Computed values

Crystal; Symmetry; System; Functional; Remark; Result
ZB InP; -; Si–vacancy complex (Si_{In}–Vac_{In}), charge -1, spin 1/2, about C1 symmetry, nucleus: Si with 4 P at 2.24 to 2.33 Å, part of the defect, 4.98 Å from the atom with the most spin; HSE06; the isotropic part lacks core polarization; "A_iso(²⁹Si) 0.66 MHz; ²⁹Si anisotropic hyperfine parameter b (with A∥ = a + 2b) -0.11 MHz"
2H-MoSe2 (P63/mmc) with Te on 1% of the Se sites (3.2×10²⁰ cm⁻³); -; bulk layered crystal, periodic array of neutral dopants, at the undoped r2SCAN+rVV10 lattice, no spin-orbit coupling; LAK on r2SCAN+rVV10 geometries; not checked against measurements; "relative conduction band velocity at E_F assuming one electron per dopant (doped over undoped, with the dopant-array band-folding correction) 1.01; conduction-band spectral weight after unfolding, at the energy one electron per impurity atom would reach 99 %; relative Te weight in conduction-band states at the one-electron-per-dopant filling level 0.5 %; wavefunction weight of the undoped conduction band on the replaced atom, at the nominal Fermi level for one electron per impurity atom 0.2 %"
FeSi2; P4/mmm; randomly placed Si atoms on Fe sites, 6.2 per 100 lattice sites, or 19% of the Fe sites, begun with parallel moments; PBEsol; a cell changed shape, which a film might not allow; "rms displacement u_rms of atoms from their lattice sites 0.25 angstrom; max. principal strain vs. ideal crystal of equal volume, any cell, ±2 % points 3.4 %"
stibnite Sb2S3; -; Ru interstitial, using elemental reference phases for the atomic chemical potentials; r2SCAN+rVV10 with HSE06 band edges; "a lower state may be missing; not checked against measurements"; "formation energy (E_F = E_g/2) 0.73 eV; favoured charge state with the Fermi energy at the middle of the band gap 2 e"
monoclinic ordered Ga0.125Al0.875N; Cm, No. 8; Pb replacing Al, ordered alloy, Wyckoff position 2a, coordinated by 4 N at an average distance of 1.90 Å, chemical potentials referenced to the elemental phases; r2SCAN with HSE06 band edges; not checked against measurements; "formation energy (E_F = E_g/2) 6.41 eV; favoured charge state with the Fermi energy at the middle of the band gap 1 e"
rock-salt MgO; -; Sc–Ti complex (Sc_{Mg}–Ti_{Mg}), charge +1, spin 1, about C2v symmetry, nucleus: O with 6 Mg at 2.08 to 2.11 Å, 4.7 Å from the atom with the most spin, mean of 2 alike; r2SCAN on HSE06 geometries; -; "¹⁷O quadrupole coupling constant 0.19 MHz; atomic spin population (Voronoi partitioning) 0.001 electrons"
diamond cubic Si; Fd-3m; S on Si's site next to Te on Si's site, charge +1, spin 1/2, about Cs symmetry, nucleus: Si with 4 Si at 2.35 to 2.37 Å, 5.87 Å from the atom with the most spin, mean of 2 alike; r2SCAN on HSE06 geometries; "probably depends on the cell's size; sensitive to the k-mesh; the isotropic part lacks core polarization"; "A_iso(²⁹Si) -15.7 MHz; ²⁹Si anisotropic hyperfine parameter b (with A∥ = a + 2b) -0.54 MHz"
HfO2 (polar orthorhombic Pca2₁) doped with La on 6.25% of the cation sublattice and charge-balanced by vacancies on 1.56% of O sites; -; ε = 0% (biaxial), (111) film, Hf30La2O63 SQS supercell, uniform P reversal along the tetragonal-mediated path; r2SCAN+rVV10; "not checked against measurements; the tetragonal structure is distorted"; "polarisation switching barrier 73.2 meV per formula unit; energy offset of the reversed-polarization state from the starting state, without dopant migration 48.4 meV per formula unit; spontaneous polarisation along c, taken as half the switched charge 47.8 μC/cm2; out-of-plane spontaneous polarisation 27.8 μC/cm2"
HfF4 (100) surface; -; ligand transfer F* + SiBr4 → Br* + SiFBr3, which hands Br to a top Hf atom (originally bonded to 6 F), 1.52 nm^2 surface supercell; HSE06-D3(BJ)//r2SCAN+rVV10; "not checked against measurements; the product has a lower form"; "energy of reaction between the separated reactants and the separated products 0.09 eV; product desorption energy 0.81 eV"
elementary step SiCl3CH3* + * → SiCl2CH3* + Cl* on Co(0001); -; -; rev-vdW-DF2; not checked against measurements; ΔE_rxn (species adsorbed separately) -1.56 eV
zircon (ZrSiO4); -; La–La complex (La_{Zr}–La_{Zr}), charge +2, spin 2, about C2 symmetry, nucleus: La with 8 O at 2.30 to 2.73 Å, part of the defect, 4.85 Å from the atom with the most spin, mean of 2 alike; r2SCAN on HSE06 geometries; the defect's images may have set the spin's place; atomic spin population (Voronoi partitioning) 0.013 electrons
NiF2(110); -; reaction Ni* + F* + SiI4(g) → NiI* + SiFI3(g) at a top Ni atom (originally bonded to 5 F), 1.20 nm² cell; r2SCAN+rVV10; not checked against measurements; energy change on ligand uptake -0.99 eV
Ru vacancy in a stack of amorphous Al2O3 between Ru(0001) electrodes; -; within the electrode, d = 4.2 Å from interface 1, site with 12 Ru bonds, 10.5×10¹³ cm^-2; r2SCAN; "one site in one model; only its sign was checked against measurements"; electron barrier shift (positive for an increase in effective work function) 0.00 eV
α-cristobalite SiO2(101) with 4.9 single silanols per nm²; -; "reaction O-Sb(NMe2)2* + H2O → O-Sb(NMe2)(OH)* + HNMe2 (co-reactant's ligand exchange; following O-H* + Sb(NMe2)3 → O-Sb(NMe2)2* + HNMe2; the grafted Sb is bonded to one O of the surface), 1.63 nm² cell"; r2SCAN+rVV10; the saddle covers only a later part of the step; "Bader charge of the reacting Sb atom at the transition state 1.84 e; Bader charge of the reacting N atom at the transition state -1.18 e"
β-Si3N4(0001) terminated with 6.0 NH2 and 6.0 NH groups per nm²; -; "reaction N-SiF3* + NH3 → N-SiF2(NH2)* + HF (co-reactant's ligand exchange; following N-H* + SiF4 → N-SiF3* + HF; the grafted Si is bonded to one NH of the surface), slab area 1.50 nm² per cell"; HSE06-D3(BJ)//r2SCAN+rVV10; -; "computed thin-slab band gap including surface states before the reaction 4.50 eV; slab HOMO energy vs. vacuum before reaction -5.44 eV; slab ε_LUMO referenced to the vacuum level (before reaction) -0.94 eV; computed energy gap of the reacted thin slab including surface states once any gaseous product has left 4.47 eV; highest occupied level of the slab relative to the vacuum level after the reaction and removal of any gaseous product -5.39 eV; energy of the slab's lowest unoccupied state relative to the vacuum level after reaction and removal of any gas-phase product -0.92 eV"
an N vacancy near the interface of Al2SiO5 on GaN(0001); -; 0.8 Å into the GaN from interface 2, the N face, (000-1), of GaN against Al2SiO5, at a site bonded to 3 Ga + 1 Si; HSE06; "one site in one model; not converged with the cell's size; this method missed its lab check"; effective electron correlation energy, U_eff, of the defect in charge state -2 0.24 eV
TiAl; P4/mmm; (110) surface, L10 structure, 16.9 Å slab, relaxed in the 1×1 cell, cut between atomic planes 1.41 Å apart, with Al outermost on one side and Ti on the other; r2SCAN; r2SCAN probably overstates the clean faces' magnetism; "work function φ (on the side cut with Al outermost) 4.2 eV; work function φ (on the side cut with Ti outermost) 3.9 eV"
diamond(001)-2×1, otherwise covered with H; -; reaction H(g) + F* → HF(g) (abstraction by a radical) at a surface C atom, with an H-terminated C neighbour, 1.01 nm² supercell; HSE06-D3(BJ)//r2SCAN+rVV10; r2SCAN+rVV10 missed its lab check on barriers; "activation energy with respect to the adsorbed reactant 1.09 eV; transition-state energy relative to the separated reactants 1.07 eV; E_b,rev referenced to the adsorbed products 2.22 eV; overall barrier height, largest energy difference between any state and a later, higher one, counting desorption 1.09 eV"
BN; -; B primary knock-on atom (PKA), hexagonal BN structure, atom with 3 N neighbours, 192 atoms at 0 K, lattice from r2SCAN+rVV10, recoil direction [0.82 0.18 -1 0.92] (69° from a bond), passing 0.7 Å from the B atom 4.3 Å along the path; r2SCAN molecular dynamics; "not checked against measurements; from the kinematics of one head-on collision with a free atom"; "E_min of H ions to transfer E_d (any surviving defect) 110 eV; E_min of He ions to transfer E_d (any surviving defect) 43.4 eV; E_min of B ions to transfer E_d (any surviving defect) 34.2 eV; E_min of F ions to transfer E_d (any surviving defect) 37.0 eV; E_min of Ar ions to transfer E_d (any surviving defect) 51.0 eV; E_min of As ions to transfer E_d (any surviving defect) 77.6 eV"
cubic ordered ZnSe0.25S0.75; P-43m, No. 215; Si interstitial, ordered phase of the alloy; DD-RSH-CAM; the guest may have taken a host atom's site; "minimum Si–S interatomic distance in charge state +4 2.13 angstrom; minimum Si–S interatomic distance in charge state -2 2.17 angstrom"
zinc-blende ZnS(110) with 1 ML of H2S (one per surface Zn), one-third dissociated into SH and H; -; "band of the S-H stretch of weakly hydrogen-bonded SH2 bonded to Zn (the lower in wavenumber of 2 such; one mode per cell) at the reacting site after the step S-H* + MoO2Cl2 → S-MoO2Cl* + HCl, supercell cross-section 1.2 nm²"; rev-vdW-DF2; the product may have lower forms; harmonic normal-mode frequency 2289 cm⁻¹
cubic Y2O3; Ia-3; Bi on Y's site, charge -3, spin 1/2, on the Y site with 6 O at a mean 2.28 Å, about C1 symmetry, nucleus: O with 3 Y at 2.14 to 2.26 Å, 3.26 Å from the atom with the most spin; PBEsol on HSE06 geometries; this charge is never the stable one; "¹⁷O isotropic hyperfine coupling constant -8.80 MHz; anisotropic part b of the ¹⁷O hyperfine interaction (A∥ = a_iso + 2b) -1.95 MHz; ¹⁷O quadrupole coupling constant -1.16 MHz; atomic spin population (Voronoi partitioning) 0.020 electrons"
pristine α-Al2O3(0001); -; "surface Al atom (bonded to 3 O and H; 0.3 Å above the adsorbate-free surface's top heavy atom) beside intact adsorbed BH3, surface coverage 0.73 nm⁻²"; PBEsol ΔSCF on r2SCAN+rVV10 geometries; its lab check passed, but had no case like this; aluminum 2p3/2 core-electron binding energy shift (ΔCEBE) from the same level in the substrate 0.36 eV
gaseous ScCl2(OiPr); -; name: dichloro(isopropoxo)scandium; binary-encounter-Bethe (BEB) theory on G0W0 levels//ωB97X-D3(BJ); not checked against measurements; "k_iz (Maxwellian, T_e = 2 eV) 3.7e-16 m³/s; k_iz (Maxwellian, T_e = 3 eV) 3.6e-15 m³/s; k_iz (Maxwellian, T_e = 5 eV) 2.6e-14 m³/s; k_iz (Maxwellian, T_e = 10 eV) 1.4e-13 m³/s"